## In3GaSbAs3 (Pm)
HISS+SOC results
remark: doubtful: the cell and its end members may not have kept one structure
energy of mixing from In3GaAs4 and In3GaSb4 in the Amm2 structure: 28.41 meV/atom